First-principles data

clean GaAs (110), reaction Te(C2H5)2(g) → TeC2H5* + C2H5* (dissociative adsorption; TeC2H5 goes to the Ga atom and C2H5 to the As atom) at two bonded surface atoms (bare Ga and bare As), 1.35 nm² surface cell; ωB97M-V//r2SCAN+rVV10 (remark: r2SCAN+rVV10 missed its lab check on barriers); activation barrier (from the adsorbed state) 2.30 eV; transition-state energy (relative to the separated reactants) 0.89 eV; reverse barrier 2.54 eV
hydrogen-terminated silicon (110) with one Si-H bond per top-layer atom, etch step (*Si)(*SiH)2Si(NH2) + HF(g) → (*Si)(*SiH)SiF(NH2) + *SiH2 (HF breaking the Si-Si chain bond), 1.25 nm² surface cell; r2SCAN+rVV10 (remark: this method missed its lab check on barriers); activation barrier (from the adsorbed state) 1.97 eV; transition-state energy (relative to the separated reactants) 1.45 eV; reverse barrier 1.58 eV
α-cristobalite SiO2(101) with 4.9 single silanols per nm², reaction O-Sb(OEt)2* + Sb(SiMe3)3 → O-Sb(OEt)(Sb(SiMe3)2)* + SiMe3(OEt) (ligand swap with a co-reactant; following O-H* + Sb(OEt)3 → O-Sb(OEt)2* + EtOH; the grafted Sb is bonded to one O of the surface), 1.63 nm² cell; HSE06-D3(BJ)//r2SCAN+rVV10 (remark: not checked against measurements); activation barrier (from the adsorbed state) 1.36 eV; transition-state energy (relative to the separated reactants) 0.28 eV; reverse barrier (from the adsorbed products) 0.94 eV
hydroxylated m-HfO₂(-111), OH_t = 2.3 nm⁻² and OH_br = 2.3 nm⁻² (t = terminal, br = bridging), reaction O-Co(C5H5)* + H2O → O-Co(OH)* + CpH (co-reactant's ligand exchange; following O-H* + CoCp2 → O-Co(C5H5)* + CpH; the grafted Co is bonded to two O of the surface), 1.31 nm² surface cell; ωB97M-V//r2SCAN+rVV10 (remark: r2SCAN+rVV10 missed its lab check on barriers; a spin crossing wasn't calculated; the barrier may be largely the molecule's release from another site); activation barrier (from the adsorbed state) 1.48 eV; transition-state energy (relative to the separated reactants) 0.10 eV; reverse barrier (from the adsorbed products) 0.63 eV; overall barrier (largest rise from any state to a later one, desorption included) 1.61 eV
β-Si3N4(10-10) with 4.5 NH2 and 4.5 NH per nm², etch step (*N)3Si(NH2) + HF(g) + H2O(g) → (*N)3SiF + H2O(g) + NH3(g) (HF replacing NH2, with H2O as the proton's relay), 1.32 nm² cell; r2SCAN+rVV10 (remark: this method missed its lab check on barriers; a proton is already shared or passed in the adsorbed state); activation barrier (from the adsorbed state) 0.84 eV
hydrogen-passivated (2×1) reconstruction of the germanium (001) surface, outside the reaction site, reaction GeH3CH3(g) → GeH2CH3* + H* (dissociative adsorption) at the two atoms of one dimer (bare Ge and bare Ge), 2.56 nm² surface cell; RPBE//r2SCAN+rVV10 (remark: r2SCAN+rVV10 missed its lab check on barriers); activation barrier (from the adsorbed state) 0.52 eV; transition-state energy (relative to the separated reactants) 0.68 eV; reverse barrier 1.75 eV; overall barrier (largest rise from any state to a later one) 0.68 eV